Calculated properties

Calculations on cubic Fe1 Zn3 Zr4 (Im-3m) with r²SCAN yield a maximum on-site magnetic moment of 2.24 μ_B, a μ_0M_s of 0.00 T, an absolute spin polarisation at the Fermi level of 0.00 % and a ferromagnetic stabilization energy relative to the lowest competing magnetic order of -40 meV per magnetic atom.
Measurements on Ga1 Mn1 Ni2 (Heusler, Fm-3m) find a saturation magnetisation of 0.603 T (290 K). Measurements on Ga1 Mn1 Ni2 (L2_1 austenite, Fm-3m) find an ordered moment of 3.84 μB (for Mn, neutron diffraction). With r2SCAN+rVV10, we obtain for tetragonal Ga1 Mn1 Ni2 (I4/mmm) a maximum on-site magnetic moment of 3.60 μ_B, a μ_0M_s of 1.16 T, an absolute spin polarisation at the Fermi level of 2 % and a ferromagnetic stabilization energy relative to the lowest competing magnetic order of 60 meV per magnetic atom.
Calculations on tetragonal Cu4 Eu1 P3 (P4/mmm) with r2SCAN+rVV10 (remark: the magnetic order is undecided) yield a maximum on-site magnetic moment of 6.68 μ_B, a μ_0M_s of 0.66 T, an absolute spin polarisation at the Fermi level of 10 % and a ferromagnetic stabilization energy relative to the lowest competing magnetic order of 5 meV per magnetic atom.
With r²SCAN, we obtain for cubic Ni6 Sn1 Y12 (Im-3) (remark: the magnetic order is undecided) a maximum on-site magnetic moment of 0.08 μ_B, a μ_0M_s of 0.04 T and an absolute spin polarisation at the Fermi level of 13 %.
With r2SCAN+U, we obtain for triclinic O4 Sr2 V1 (P-1) a maximum on-site magnetic moment of 0.76 μ_B, a μ_0M_s of 0.00 T and a ferromagnetic stabilization energy relative to the lowest competing magnetic order of -11.3 meV per magnetic atom.
Calculations on trigonal Cr1 O6 Sb1 Y1 (P-31c) with r2SCAN+U yield a maximum on-site magnetic moment of 1.74 μ_B, a μ_0M_s of 0.21 T and a ferromagnetic stabilization energy relative to the lowest competing magnetic order of 1 meV per magnetic atom.
Calculations on rhombohedral Al1 Fe8 (R-3) with r²SCAN yield a maximum on-site magnetic moment of 2.76 μ_B, a μ_0M_s of 2.21 T, an absolute spin polarisation at the Fermi level of 33 % and a ferromagnetic stabilization energy relative to the lowest competing magnetic order of 250 meV per magnetic atom.
With r²SCAN, we obtain for Gd2PdAl6Si4 (R-3m) (remark: the magnetic order is undecided) a maximum on-site magnetic moment of 7.06 μ_B, a μ_0M_s of 0.66 T, an absolute spin polarisation at the Fermi level of 8 % and a ferromagnetic stabilization energy relative to the lowest competing magnetic order of 1 meV per magnetic atom.
With r²SCAN, we obtain for monoclinic Bi5 O12 Ti2 (C2/m) (remark: the magnetic order is undecided) a maximum on-site magnetic moment of 0.15 μ_B, a μ_0M_s of 0.04 T, an absolute spin polarisation at the Fermi level of 5 % and a ferromagnetic stabilization energy relative to the lowest competing magnetic order of 3 meV per magnetic atom.
Calculations on orthorhombic Mn1 Na1 O4 V1 (Pnma) with r2SCAN+U yield a maximum on-site magnetic moment of 4.13 μ_B, a μ_0M_s of 0.00 T and a ferromagnetic stabilization energy relative to the lowest competing magnetic order of -5 meV per magnetic atom.
Calculations on FeTa2S6 (C2/m) with r2SCAN+rVV10 (remark: the magnetic order is undecided) yield a maximum on-site magnetic moment of 3.54 μ_B, a μ_0M_s of 0.00 T, an absolute spin polarisation at the Fermi level of 0.00 % and a ferromagnetic stabilization energy relative to the lowest competing magnetic order of -1 meV per magnetic atom.
With r²SCAN, we obtain for Gd8Lu7RhO24 (P-1) (remark: the magnetic order is undecided) a maximum on-site magnetic moment of 6.85 μ_B, a μ_0M_s of 0.00 T and a ferromagnetic stabilization energy relative to the lowest competing magnetic order of -1 meV per magnetic atom.
Calculations on GdRu2Si (Cmcm) with r²SCAN (remark: the magnetic order is undecided) yield a maximum on-site magnetic moment of 7.07 μ_B, a μ_0M_s of 0.00 T, an absolute spin polarisation at the Fermi level of 0.00 % and a ferromagnetic stabilization energy relative to the lowest competing magnetic order of -3 meV per magnetic atom.
Calculations on Zr2TaFe8Al (R3m) with r²SCAN yield a maximum on-site magnetic moment of 2.47 μ_B, a μ_0M_s of 1.07 T, an absolute spin polarisation at the Fermi level of 3 % and a ferromagnetic stabilization energy relative to the lowest competing magnetic order of 89 meV per magnetic atom.
With r2SCAN+U+rVV10, we obtain for trigonal Mn2 O6 Zn1 (P-31m) a maximum on-site magnetic moment of 2.55 μ_B, a μ_0M_s of 0.54 T, an absolute spin polarisation at the Fermi level of 100 % and a ferromagnetic stabilization energy relative to the lowest competing magnetic order of 70.4 meV per magnetic atom.
With r²SCAN, we obtain for trigonal Al3 La9 N2 (P-3m1) (remark: the magnetic order is undecided) a maximum on-site magnetic moment of 0.05 μ_B, a μ_0M_s of 0.04 T and an absolute spin polarisation at the Fermi level of 2 %.